{"compound": "amorphous HfO2 with 6.7 F per nm²", "system": "reaction Hf* + 4 F* + 2 CO(g) → Hf vacancy + HfF4(CO)2(g) at a top Hf atom (originally bonded to 5 F and 1 O), 1.19 nm² cell", "method": "ωB97M-V//r2SCAN+rVV10", "remark": "not checked against measurements; one patch of a glass that a learned potential made; the surface is metastable, as it has a lower form", "energy change of the overall reaction per etched atom [eV]": 3.93}
{"compound": "α-AlF3(01-12) with a single AlF3 ad-unit", "system": "reaction Al* + 3 F* + Hhfac(g) → AlF2(hfac)(g) + HF(g) at the added Al atom (originally bonded to 5 F), 1.92 nm² cell", "method": "rev-vdW-DF2//r2SCAN+rVV10", "remark": "r2SCAN+rVV10 missed its lab check on which materials etch", "energy change of the overall reaction per etched atom [eV]": 2.05}
{"compound": "(100)-oriented β-ZrF4 surface", "system": "reaction Zr* + 4 F* + Htfac(g) → Zr vacancy + ZrF3(tfac)(g) + HF(g) (tfac = trifluoroacetylacetonate) at a top Zr atom (originally bonded to 6 F), 1.54 nm² cell", "method": "HSE06-D3(BJ)//r2SCAN+rVV10", "remark": "r2SCAN+rVV10 missed its lab check on which materials etch", "energy change of the overall reaction per etched atom [eV]": 2.97}
{"compound": "clean (0001) facet of α-Al2O3", "system": "reaction Al* + 3 H(Me2amd)(g) → Al vacancy holding 3 H + Al(Me2amd)3(g) (Me2amd = N,N'-dimethylacetamidinate) at a top Al atom (originally bonded to 3 O), 1.37 nm² cell", "method": "HSE06-D3(BJ)//r2SCAN+rVV10", "remark": "r2SCAN+rVV10 missed its lab check on which materials etch", "energy change of the overall reaction per etched atom [eV]": -0.92}
{"compound": "HfF4(s)", "space_group": "C2/c", "system": "etch reaction HfF4(s) + 4 C2H6(g) → Hf(C2H5)4(g) + 4 HF(g)", "method": "rev-vdW-DF2//r2SCAN+rVV10", "remark": "only r2SCAN+rVV10 has a lab check's verdict", "energy change of the overall reaction per etched atom [eV]": 11.87}
{"compound": "HfF4(s)", "space_group": "C2/c", "system": "etch reaction HfF4(s) + CO(g) → HfF4(CO)(g)", "method": "HSE06-D3(BJ)//r2SCAN+rVV10", "remark": "only r2SCAN+rVV10 has a lab check's verdict", "energy change of the overall reaction per etched atom [eV]": 2.07}